Simulation summary

Task: estimate the HSE06-D3(BJ)//r2SCAN+rVV10 result for the ligand transfer F* + SiCl2(CH3)2 → Cl* + SiFCl(CH3)2, which hands Cl to a top Al atom (originally bonded to 5 F) on α-AlF3(11-20) (1.39 nm² cell) (remark: r2SCAN+rVV10 missed its lab check on barriers).
Answer: activation barrier (from the adsorbed state) 0.54 eV, transition-state energy (relative to the separated reactants) -0.55 eV and reverse barrier (from the adsorbed products) 0.51 eV

Task: estimate the PBEsol ΔSCF on r2SCAN+rVV10 geometries result for a C atom (in C2H8N, which has no bond to the surface; bonded to 3 H and N; one of 2 alike) of reacted HNMe2 (turned into C2H8N (with H from the slab, with no bond to the surface)) on α-quartz SiO$_2$(10$\bar{1}$0) with 7.6 vicinal silanols per nm² (coverage 0.76 per nm²) (remark: its lab check passed, but had no case like this; other products may be lower).
Answer: core-level C 1s binding energy (from the vacuum level of the adsorbate-free surface, calibrated to one measured line) 292.51 eV

Q: What does harmonic transition-state theory on r2SCAN+rVV10//rev-vdW-DF2 give for the reaction MoH2Cp2* + H* → MoH2(Cp)* + CpH* on Mo(110) precovered with 11.4 H per nm² (1.75 nm² cell) (remark: the same calculation in rev-vdW-DF2 missed its lab check on clean surfaces' barriers; an adsorbate's ring lies on the surface, and has nearly left its metal; an adsorbed state may be short-lived; the barrier may be far too high, as the path may not begin at the reactant's lowest pose; the barrier may be too low, as DFT didn't follow the whole path; DFT didn't follow the whole path; may be too fast, as any rise to the separated fragments isn't counted)?
A: The log10 of the forward rate constant in s⁻¹ (200 °C, per site at unit coverages) is -9.3, the log10 of the forward rate constant in s⁻¹ (300 °C, per site at unit coverages) is -5.4 and the log10 of the forward rate constant in s⁻¹ (400 °C, per site at unit coverages) is -2.6.

Q: What does TASK on r2SCAN geometries give for GaN (hexagonal, P63mc) with 2.78% Bi occupancy on the N site (1.2×10²¹ cm⁻³) (periodic array of neutral dopants, at the undoped r2SCAN lattice, no spin-orbit coupling) (remark: not checked against measurements)?
A: The number of free carriers per dopant in the host's bands is 0.00.